{"compound": "MnAgP₂Se₆", "space_group": "C2, no. 5", "method": "r2SCAN+rVV10", "electrons per atom (filled shells, Ag 4d)": 9.8, "band centre from the Fermi level (filled shells, Ag 4d) [eV]": -3.62, "electrons per atom (filled shells, Mn 3d)": 5.3, "band centre from the Fermi level (filled shells, Mn 3d) [eV]": -3.33, "electrons per atom (filled shells, P 3p)": 3.0, "electrons per atom (filled shells, Se 4p)": 4.5}